First-principles data

scalar-relativistic r2SCAN gives the oxygen–niobium neutral-atom pair in isolation (lowest electronic state found, relative to the separate atoms) (remark: not checked against measurements) a pair potential V(r) at r = 0.45 Å of 909.9 eV, a pair potential V(r) at r = 0.5 Å of 676.9 eV, a pair potential V(r) at r = 0.6 Å of 385.3 eV, a pair potential V(r) at r = 0.7 Å of 216.0 eV, a pair potential V(r) at r = 0.8 Å of 119.2 eV and a pair potential V(r) at r = 0.9 Å of 64.92 eV.

scalar-relativistic LDA predicts that the sulfur–chromium neutral-atom pair in isolation (lowest electronic state found, relative to the separate atoms) (remark: not checked against measurements) has a pair potential V(r) at r = 0.2 Å of 7399.9 eV, a pair potential V(r) at r = 0.25 Å of 4737.1 eV, a pair potential V(r) at r = 0.3 Å of 3110.0 eV, a pair potential V(r) at r = 0.35 Å of 2111.7 eV, a pair potential V(r) at r = 0.4 Å of 1488.6 eV and a pair potential V(r) at r = 0.45 Å of 1075.7 eV.

scalar-relativistic MP2 predicts that an isolated pair of neutral Mn and Sn atoms (lowest electronic state found, relative to the separate atoms) (remark: not checked against measurements; less sure, as one determinant describes the pair poorly) has a pair potential V(r) at r = 0.9 Å of 244.7 eV and a pair potential V(r) at r = 1.2 Å of 70.73 eV.

scalar-relativistic CCSD(T) gives the aluminum–chlorine neutral-atom pair in isolation (lowest electronic state found, relative to the separate atoms) (remark: not checked against measurements) a pair potential V(r) at r = 0.4 Å of 1082.9 eV, a pair potential V(r) at r = 0.45 Å of 799.2 eV, a pair potential V(r) at r = 0.5 Å of 588.6 eV, a pair potential V(r) at r = 0.6 Å of 336.3 eV, a pair potential V(r) at r = 0.7 Å of 206.4 eV and a pair potential V(r) at r = 0.8 Å of 134.3 eV.

scalar-relativistic ωB97M-V predicts that an isolated pair of neutral Cu atoms (lowest electronic state found, relative to the separate atoms) (remark: not checked against measurements) has a pair potential V(r) at r = 0.6 Å of 687.7 eV, a pair potential V(r) at r = 0.7 Å of 408.1 eV, a pair potential V(r) at r = 0.8 Å of 245.0 eV, a pair potential V(r) at r = 0.9 Å of 146.4 eV, a pair potential V(r) at r = 1 Å of 88.92 eV and a pair potential V(r) at r = 1.1 Å of 54.81 eV.

scalar-relativistic r2SCAN gives the boron–manganese neutral-atom pair in isolation (lowest electronic state found, relative to the separate atoms) (remark: not checked against measurements) a pair potential V(r) at r = 0.8 Å of 50.86 eV, a pair potential V(r) at r = 0.9 Å of 29.17 eV, a pair potential V(r) at r = 1 Å of 16.29 eV, a pair potential V(r) at r = 1.1 Å of 8.813 eV, a pair potential V(r) at r = 1.2 Å of 4.355 eV and a pair potential V(r) at r = 1.3 Å of 1.657 eV.

scalar-relativistic LDA predicts that the titanium–arsenic neutral-atom pair in isolation (lowest electronic state found, relative to the separate atoms) (remark: not checked against measurements) has a pair potential V(r) at r = 0.6 Å of 680.4 eV, a pair potential V(r) at r = 0.7 Å of 409.3 eV, a pair potential V(r) at r = 0.8 Å of 258.6 eV, a pair potential V(r) at r = 0.9 Å of 164.6 eV, a pair potential V(r) at r = 1 Å of 104.0 eV and a pair potential V(r) at r = 1.1 Å of 64.93 eV.

scalar-relativistic LDA gives the nitrogen–gallium neutral-atom pair in isolation (lowest electronic state found, relative to the separate atoms) (remark: not checked against measurements) a pair potential V(r) at r = 0.125 Å of 10340.3 eV, a pair potential V(r) at r = 0.15 Å of 7447.4 eV, a pair potential V(r) at r = 0.2 Å of 4219.3 eV, a pair potential V(r) at r = 0.25 Å of 2632.2 eV, a pair potential V(r) at r = 0.3 Å of 1770.8 eV and a pair potential V(r) at r = 0.35 Å of 1235.8 eV.